Calculated properties

- vitreous GeSe, one H2O molecule: transition-state theory on rev-vdW-DF2 on r2SCAN+rVV10 geometries (remark: not checked against measurements; a learned potential made the glass; may hold only below about 10^4 Pa; uncertain by an order of magnitude or more; a real film may be far more permeable; in some cells a lower path may be missing, or what the saddle joins is unconfirmed, or the barrier is only a lower bound for its path) base-10 logarithm of the dilute-gas permeability P in mol/(m s Pa) at 25 °C, median across 5 cells -29.4